{"formula": "CdSe2Sn", "sg": "#123", "xc": "DFT-PBEsol", "remark": "without LO-TO splitting", "top optical phonon [cm-1]": 129}
{"formula": "cubic perovskite HfS3Sr", "xc": "MACE-MPA-0 (machine-learned potential)", "remark": "without LO-TO splitting", "top optical phonon [cm-1]": 343}